DFT results

[r2SCAN+rVV10] amorphous Al2O3 with a surface F density of 7.2 nm⁻², tricarbonyl(2,3-dimethylbutadiene)ruthenium adsorbed, 1.11 nm² cell (remark: one patch of a glass that a learned potential made; the slab has a lower form): d(O_ads–Al_surf), shortest = 1.98 angstrom, net charge of the adsorbed molecule by Bader charge analysis = 0.02 e